Calculated properties

tetragonal scandium rhodium iridium silicide (ScRhIrSi2) (#129) by PBEsol => net magnetic moment μ 0.00 μ_B/atom
Hf2Re (I4/mmm) by PBE => atomic volume 19.4 A^3/atom
ClV⁺ center in 3C-SiC with 3.32% ¹³C and 0.5% ²⁹Si under (0, 0, +1)% strain by r²SCAN hyperfine tensors in a cluster-correlation expansion (single nuclei) => spin dephasing time T2* 0.959 µs
cubic ScSBr (#216) by PBEsol => atomic volume 25.6 A^3/atom
GaP (Cd knock-on, strain −2.2%) by PBEsol Born-Oppenheimer dynamics => threshold displacement energy (TDE) 7.87 eV
rutile TiO2 (#136) by r²SCAN => modulus of rigidity (G) 120 GPa, modulus of elasticity 307 GPa [experimental value: shear modulus = 111.5 GPa (rutile, polycrystal, 298 K), Young's modulus = 273 GPa (density 4200 kg/m3, read from graph)]
CsPt3 (P63/mmc), (0001) surface, another cut by PBE => E_surf 0.58 J/m²
tetragonal Ba-Sc-Pd compound BaScPd2 (#129) by r²SCAN => atomic volume 29.9 A^3/atom
cubic magnesium nickel boride (Mg2Ni6B) (#225) by r²SCAN => maximum on-site magnetic moment 0.12 μ_B, spontaneous magnetization 0.07 T, modulus of the electron spin polarization P(EF) 77 %, ferromagnetic stabilization energy relative to the lowest competing magnetic order 2.3 meV per magnetic atom
SnS, doped with 10^18.4 cm⁻³ Na, grown at 300 °C with anion share 1 by HSE (33% exact exchange) defect energies in mass action => log10 of the hole concentration in cm⁻³ 18.44, thermodynamic supersaturation -0.138 eV
tetragonal rubidium cobalt oxide (RbCoO2) (#122) by harmonic phonons (r²SCAN+U, with PBEsol+U's Born charges) => lowest optical phonon frequency at Γ from r2SCAN+U (negative if imaginary) 84 cm-1, r2SCAN+U maximum zone-center phonon frequency without the nonanalytic correction 729 cm-1, min ωph(q) over cell-doubling q (r2SCAN+U, < 0 if imaginary) 36 cm-1, maximum phonon frequency (r2SCAN+U) 738 cm-1, average vibrational frequency from r2SCAN with a Hubbard U correction 258 cm-1, r2SCAN+U top-to-bottom frequency ratio of the first phonon gap (1 if gapless) 1.09
0.7 µm GaP film with a doping density of 5 × 10^15 cm^-3 by VASP (mBJ) (remark: an upper limit) => log₁₀ tunnelling current density at breakdown -20 A/cm²
InAs structure under an imposed strain of +1% by VASP (HSE06, coarse mesh) => log₁₀ of the direct h-h-e Auger–Meitner coefficient Cp -27.77 cm⁶/s, lowest indirect valley (X or L) energy above the direct valley 1.18 eV
PtAgH (P63mc) by r²SCAN => atomic volume 12.2 A^3/atom
tetragonal silver tungsten sulfide (Ag2WS4) (#121) by r²SCAN+rVV10 => formation energy from the elements -0.34 eV/atom
VMo3As (P4/nmm) by r²SCAN => volumetric mass density 8.90 g/cm^3, E_coh 5.05 eV/atom, DOS at the Fermi level 0.51 per eV per atom
gallium-doped germanium grown at 900 °C with a dopant concentration of 10^19.9 cm⁻³ by our DFT code (r²SCAN) (remark: in holes, at the solubility limit) => log₁₀(doping limit/cm⁻³) 20.94
SiC: 4H-SiC with 2 Al, 1 C and 1 N added, and 2 Si removed, in charge state −2, structure 21e48a by r²SCAN => energy change from the start -4.77 eV
hexagonal lutetium actinium copper silicide (Lu2AcCu3Si3) (#187) by r²SCAN => net magnetic moment μ 0.00 μ_B/atom
cubic Zn4P6N12S (110) surface (#217) by r²SCAN (remark: may be polar) => E_surf 2.20 J/m²
orthorhombic indium tin fluoride (InSnF3) (#62) by optB86b-vdW => volumetric mass density 5.59 g/cm^3
trigonal thallium indium chloride (TlInCl6) (#149) by HSE06 => computed E_gap 3.56 eV
Σ5(100) twist boundary in copper decorated with aluminum and zirconium by VASP (PBEsol) => work of separation 3.08 J/m², GB segregation energy -0.574 eV per solute
rhombohedral magnesium platinum germanide (Mg2Pt3Ge) (#166), (0001) slab by PBE => PBE adsorption energy E_ads of H -0.21 eV, Ead for CH3* at the PBE level 0.83 eV, atomic hydrogen adsorption energy minus CH3 adsorption energy calculated with the PBE functional -1.04 eV